First-principles data

With DFT (r2SCAN), we obtain for CsRbAu2Cl2F4 (space group Cm) a highest Γ-point phonon frequency of the simulation cell of 584.2 cm⁻¹ and a mixing energy relative to CsAuClF2 and RbAuClF2 in the C2/m structure of 1.137 meV/atom.
Calculations on ordered WSe1.5Te0.5 (space group Imm2) with r2SCAN+rVV10 yield a highest Γ-point phonon frequency of the simulation cell of 303.4 cm⁻¹.
Calculations on SrMgSi (space group F-43m) with DFT (r2SCAN) yield a highest Γ-point phonon frequency of the simulation cell of 250.5 cm⁻¹ and a mixing energy relative to Mg2Si and Sr2Si in the Fm-3m structure of 11.45 meV/atom.
Calculations on Mg2Ag3Sn (space group C2/m) with PET-MAD-S 1.6 (machine-learned potential) yield a highest Γ-point phonon frequency of the simulation cell of 221.8 cm⁻¹.
With hybrid DFT (HSE06), we obtain for CaFe2HfO6 (space group R3) (remark: not the ground state) a highest Γ-point phonon frequency of the simulation cell of 682.8 cm⁻¹ and a maximum local spin moment of 4.159 μB.
Calculations on InNiBi (space group F-43m) with PET-OMat-S (machine-learned potential) yield a highest Γ-point phonon frequency of the simulation cell of 148.6 cm⁻¹.
With MACE-MPA-0 (machine-learned potential), we obtain for TaIrPtAl (space group R3m) (on the lattice of TaIrCoAl) a highest Γ-point phonon frequency of the simulation cell of 304.9 cm⁻¹.
Calculations on ZnCN2 (zinc cyanamide) (space group R-3m) with DFT (r2SCAN) yield a highest Γ-point phonon frequency of the simulation cell of 2074 cm⁻¹.
With hybrid DFT (HSE06), we obtain for Mg2HgO3 (space group C2/m) a highest Γ-point phonon frequency of the simulation cell of 720.1 cm⁻¹.
With EAM (force field), we obtain for MoWCo6 (space group Cmmm) a highest Γ-point phonon frequency of the simulation cell of 293.0 cm⁻¹ and a mixing energy relative to MoCo3 and WCo3 in the I4/mmm structure of -1.007 meV/atom.
With hybrid DFT (HSE06), we obtain for Be3Cd2STe4 (space group Cm) a highest Γ-point phonon frequency of the simulation cell of 522.1 cm⁻¹ and a mixing energy relative to Be5STe4 and Cd5STe4 in the Imm2 structure of 66.86 meV/atom.
Calculations on ordered In0.25Ga0.75As (space group Pm) with SG4 yield a highest Γ-point phonon frequency of the simulation cell of 263.6 cm⁻¹.
With MACE-MPA-0 (machine-learned potential), we obtain for CaFe2O3 (space group Immm) a highest Γ-point phonon frequency of the simulation cell of 489.6 cm⁻¹.
Calculations on Ca2HfZrN4 (space group P2/m) with hybrid DFT (HSE06) yield a highest Γ-point phonon frequency of the simulation cell of 640.3 cm⁻¹.
Calculations on CsCoSe2 (space group C2/m) with PET-OMat-S (machine-learned potential) yield a highest Γ-point phonon frequency of the simulation cell of 249.1 cm⁻¹.
Calculations on Ba5PbSr2Ta4O18 (space group P-6) with hybrid DFT (HSE06) yield a highest Γ-point phonon frequency of the simulation cell of 824.7 cm⁻¹.